{"compound": "AlB₃Sb₄", "space_group": "P4̄3m", "method": "MACE-MPA-0 (machine-learned potential)", "energy of mixing from BSb and AlSb in the F-43m structure [meV/atom]": 114.2}
{"compound": "AlBSb₂", "space_group": "P4̄m2", "method": "MACE-MPA-0 (machine-learned potential)", "remark": "doubtful: the cell and its end members may not have kept one structure", "energy of mixing from BSb and AlSb in the F-43m structure [meV/atom]": 131.2}